Computed values

compound, space group, theory, remark, magnetic moment per atom [μB per atom]
NbTe3, Cmcm, optB86b-vdW, -, 0.0
Ba3CoIr2O9, P63/mmc, r2SCAN, -, 0.5
Pd2CuAl4, No. 123, r2SCAN+rVV10, -, 0.0
Y5Si4, No. 62, r2SCAN, -, 0.1
CaMg7Hg8O16, No. 12, r2SCANh, -, 0.0
InAl16Sb15O48, No. 146, optB86b-vdW, -, 0.0
ErRhP, No. 109, r2SCAN, 4f moments left out, 0.0
TiMoN2, No. 187, r2SCAN, -, 0.0